Simulation summary

formula & case & theory & remark & result \\
\hline
subsurface O_i in Ir(111) & the most weakly bound atom of an adsorbed layer of 15.5 O atoms/nm² (9 per cell), with the others left on the surface, most stable site up to 2.15 Å deep & rev-vdW-DF2 & metastable, as a structure with a displaced host atom lies lower & frequency ν of the softest of the three localized O modes with the host held fixed 670 1/cm; O vibrational frequency (second highest of three modes, frozen lattice) 683 1/cm; O vibrational frequency (highest of three modes, frozen lattice) 761 1/cm \\
one oxygen atom introduced into the amorphous TaB₂ structure & in one cell, at the most stable site, with nearby atoms B 1.43, Ta 2.07, Ta 2.12, Ta 2.31 Å away & r2SCAN meta-GGA & a learned potential made the glass & frequency of the lowest of three localized O vibrations with the host held fixed 365 1/cm; second-highest of the three vibrational frequencies of O in the frozen host 557 1/cm; O vibrational frequency (frozen host, highest of three modes) 751 1/cm \\